formula; space group; system; method; enthalpy relative to the P41212 structure [meV/atom]
SiO2 (silica); I41/amd; external pressure of 4 GPa; PET-OMat-S (machine-learned potential); 113.5